surface reaction Al(Me-amd)(C2H5)(ads) → Al(Me-amd)(ads) + C2H5(ads) on RuAl(110) (Al/Ru termination), Me-amd: N,N'-dimethylacetamidinate | harmonic transition-state theory on rev-vdW-DF2 (remark: this method missed its lab check on barriers) | log10 of the rate constant of the forward reaction in s⁻¹ at 200 °C 11.3 | log10 of the rate constant of the forward reaction in s⁻¹ at 300 °C 11.7 | log10 of the rate constant of the forward reaction in s⁻¹ at 400 °C 11.9 | log10(k_rev/s⁻¹) at 300 °C, per site at unit coverages 9.9
the reaction TiCpCl3* → TiCl3* + (Cp)* on Al-terminated Al3Ti(110) precovered with 7.1 CH3 per nm², 1.4 nm² cell | rev-vdW-DF2 (remark: this method missed its lab check on clean surfaces' barriers; the layer has a lower arrangement that the search missed; the program warned about an electronic state; the layer rearranges into a lower form than its reference; the search may have missed a lower arrangement of the layer; the layer is metastable; only an estimate, as no saddle converged; it binds differently on the clean surface; the clean surface's value is doubtful) | E_TS(covered) − E_TS(clean), both relative to the gas phase 3.45 eV
elementary step Ni(CH3)Cl* + * → NiCl* + CH3* on Al-terminated Ni2Al3(10-11) | RPBE//rev-vdW-DF2 (remark: the saddle has no imaginary mode on a rigid slab) | activation energy from the adsorbed reactant 0.22 eV
amorphous In-Ga-Zn oxide (In:Ga:Zn = 2:1:2), O atom (bonded to 3 In and 1 Ga; 3.77 Å from the defect) at interstitial H (charge -1; as a hydroxyl; nearest metals Ga at 2.3 Å, Ga at 2.5 Å, Ga at 2.6 Å, Zn at 2.6 Å and In at 2.6 Å) | r²SCAN (remark: such values missed their lab check; a learned potential made the glass; metals trap two of the electrons, and in HSE06 such forms are almost never as stable as charge +1; includes a lasting rearrangement of the glass) | ¹⁷O NMR quadrupolar coupling parameter C_Q 2.59 MHz | quadrupolar asymmetry 0.38
SiH2(NEt2)2 adsorbed on bare β-Si3N4(0001), coverage 0.67 per nm², intact | RPBE-D3//r2SCAN+rVV10 (remark: not checked against measurements; partly dissociated, with a bond stretched by over 18%; the surface is metastable, as it has a lower form; at best metastable, as a reacted form is lower in r2SCAN+rVV10) | adsorbate binding energy E_b (more negative = stronger binding) -3.96 eV
amorphous In-Ga mixed oxide with a molar In-to-Ga ratio of 1:1, O atom (neighbours Ga at 1.86 Å (which has 5 O), In at 2.07 Å (4 O), In at 2.16 Å (5 O); 2.78 Å from the defect) at an O vacancy (charge 0; the missing O was bonded to 3 In and 1 Ga; nearest metals Ga at 1.6 Å, In at 2.1 Å, In at 2.3 Å, In at 2.6 Å and In at 3.2 Å), 1 eV broadening, energy scale calibrated to ZnO's measured peak | r2SCAN with a full core hole (remark: not checked against measurements; a learned potential made the glass) | O K-edge XANES peak height (absolute cross section, peak 1 of 2) 0.87 Mb | peak absorption cross section at the oxygen K edge (2nd peak out of 2) 0.89 Mb
wurtzite gallium(III) nitride, Ca_{Ga}–Vac_{Ga} pair, net spin 2 μB at charge -2 and 1 μB at charge -3 | r²SCAN (remark: one charge is never the lowest (negative U); the pair isn't bound at some charges; such values missed their lab check) | E_rel (q = -2, from the q = -3 geometry) 0.35 eV | S_HR in charge state -2, from the geometry of charge state -3 8.1 | effective mode energy in charge state -2, one-dimensional -2/-3 configuration coordinate 31 meV | E_rel (q = -3, from the q = -2 geometry) 0.42 eV | S_HR in charge state -3, from the geometry of charge state -2 9.2 | effective mode energy in charge state -3, one-dimensional -2/-3 configuration coordinate 36 meV
La2O3 (0001) (hexagonal, hydroxylated, 10.0 OH/nm²), reaction O-TaCl4* + H2O → O-TaCl3(OH)* + HCl (co-reactant's ligand exchange; following O-H* + TaCl5 → O-TaCl4* + HCl; the grafted Ta is bonded to two O of the surface; one surface proton has also moved), 1.20 nm² cell | rev-vdW-DF2//r2SCAN+rVV10 (remark: not checked against measurements) | energy change on going from the separated reactants to the separated products 0.25 eV | reaction energy from separated reactants to separated products, best site found 0.15 eV | E_rxn with the gaseous product still adsorbed, relative to the separated reactants -0.16 eV | energy needed to release the adsorbed product into the gas phase 0.41 eV